{"formula": "CoRhScSi2", "sg": "#5", "case": "uniaxial strain ε = +1% along [100]", "xc": "PET-OMat-S (machine-learned potential)", "volume [Å³/atom]": 15}
{"formula": "Ti2ZnO4", "sg": "#63", "xc": "DFT-r2SCAN", "reflectance at 589 nm [%]": 40.12, "refractive index at 589 nm": 1.252, "extinction coefficient at 589 nm": 1.814, "refractive index at 193 nm": 2.351, "extinction coefficient at 193 nm": 1.036}
{"formula": "Ga5SiTe4", "sg": "#87", "xc": "vdW-DF3-opt1", "remark": "doubtful: it includes the strain energy of another functional's geometry", "formation energy [eV/atom]": -0.1}
{"formula": "Sr3Cu2O5", "sg": "Cmmm", "xc": "DFT-PBEsol", "formation energy [eV/atom]": -2.0}
{"formula": "C2H6Cu", "sg": "#14", "xc": "r²SCAN+D3(BJ)", "density of states within about 0.4 eV of the Fermi level [states/eV per atom]": 0.087}
{"formula": "Kr", "sg": "#225", "case": "under 6 GPa", "experiment": "Kr (solid, Fm-3m) at ambient pressure: band gap 11.6 eV (single crystal)", "xc": "M08-SO", "calculated smallest direct gap [eV]": 10.73}
{"formula": "SrMg2Sb2O8", "sg": "P-3", "xc": "DFT-HSE06", "calculated band gap [eV]": 4.2}
{"formula": "Fe4PtCo3", "sg": "C2/m", "xc": "DFT-r2SCAN", "net magnetic moment [μB/atom]": 2.1}
{"formula": "Pb4AsSbBr2", "sg": "#10", "xc": "vdW-DF2", "volume [Å³/atom]": 36}
{"formula": "C10H10Cl2N2Pd", "sg": "#12", "xc": "r²SCAN+rVV10", "mean distance from the Cl site to its first shell of neighbours [Å]": 2.327}
{"formula": "SnMnSr", "sg": "#129", "xc": "HSEsol", "calculated band gap [eV]": 0.2}
{"formula": "CrFrTe2", "sg": "#166", "xc": "DFT-PBEsol", "remark": "doubtful", "hole mass (harmonic mean over directions) [m_e]": 0.409}
{"formula": "Cu2P2O7", "sg": "P21/c", "xc": "PET-OMat-S (machine-learned potential)", "lowest optical phonon at the zone centre (negative if imaginary) [cm⁻¹]": 67.19}
{"formula": "Ge4Si5C3", "sg": "#6", "xc": "DFT (LDA)", "calculated band gap [eV]": 0.0}
{"formula": "InCoRhTi", "sg": "#119", "xc": "DFT-HSE06", "remark": "doubtful: it includes the strain energy of another functional's geometry", "formation energy [eV/atom]": -0.7}
{"formula": "CrIr2Te4", "sg": "C2/m", "xc": "DFT-PBEsol", "net magnetic moment [μB/atom]": 0.6}
{"formula": "Ag3AsO3", "sg": "#161", "case": "+0.75% isotropic strain within the (0001) plane", "xc": "DFT-r2SCAN", "hole mass (harmonic mean over directions) [m_e]": 1.090, "energy relative to the unstrained cell [meV/atom]": 0.355, "mean in-plane stress, positive in tension [GPa]": 0.680}
{"formula": "Ga3PdSr2", "sg": "#69", "xc": "DFT-PBEsol", "formation energy [eV/atom]": -0.5}
{"formula": "CuCo9WTa", "sg": "#160", "xc": "DFT (LDA)", "density of states within about 0.4 eV of the Fermi level [states/eV per atom]": 1.237, "spin polarisation near the Fermi level [%]": -40.10, "largest spin moment on one atom [μB]": 1.246}
{"formula": "Ni4PtFe3", "sg": "#12", "case": "-1.5% isotropic strain within the (010) plane", "xc": "DFT-PBEsol", "volume [Å³/atom]": 11}
{"formula": "Ni3AgCu2Al2", "sg": "R3m", "case": "on the lattice of Ni3AgCu2Sn2", "xc": "DFT-PBEsol", "calculated band gap [eV]": 0.0}
{"formula": "Cu2IrTe6", "sg": "#162", "xc": "DFT-r2SCAN", "volume [Å³/atom]": 24}
{"formula": "Cu4TaMg", "sg": "#216", "case": "-0.75% isotropic strain within the (001) plane", "xc": "PET-MAD-S 1.6 (machine-learned potential)", "energy relative to the unstrained cell [meV/atom]": 0.846, "mean in-plane stress, positive in tension [GPa]": -1.341}
{"formula": "Ru2NpSi2", "sg": "#139", "xc": "DFT (LDA)", "formation energy [eV/atom]": -0.4}